Calculated properties

Within r2SCAN+rVV10, the reaction PH3(g) → PH2* + H* (dissociative adsorption; PH2 goes to the Si atom and H to the Ge atom) at neighbouring atoms of two dimers in one row (bare Si and bare Ge) on adsorbate-free Si(001)-(2×1) (slab model with a 2.36 nm² lateral cell) (remark: not checked against measurements) is found to have an adsorption energy before reaction (negative if bound) of -1.27 eV.